* InAg3Mg2(10-10) surface [P-3m1, no. 164], film 8.1 angstroms in thickness: HSE06 (remark: doubtful) density of states within about 0.2 eV of the Fermi level 0.261 states/eV per atom
* Co5Ga6 [Immm], (001) surface, 12.0 Å film: LDA density of states within about 0.2 eV of the Fermi level 0.548 states/eV per atom
* Ca2AgGaN [P21/m], (001) surface, 14.7 Å film: HSE12s density of states within about 0.2 eV of the Fermi level 0.286 states/eV per atom
* SnCoGe [F-43m], (110) surface, 18.7 Å film: LDA (remark: doubtful: the k-mesh, or the interpolation on it, may be too coarse) density of states within about 0.2 eV of the Fermi level 0.619 states/eV per atom